Calculated properties

hexagonal GaN, v_Ga–Be_Ga, charge -1, spin 3/2, about C1 symmetry, nucleus: Ga with 4 N at 1.93 to 1.95 Å, 3.93 Å from the atom with the most spin / HSE06 hybrid DFT (remark: the sign means little, as η is near 1) / ⁶⁹Ga quadrupole coupling constant: -9.32 MHz / quadrupole asymmetry parameter: 0.98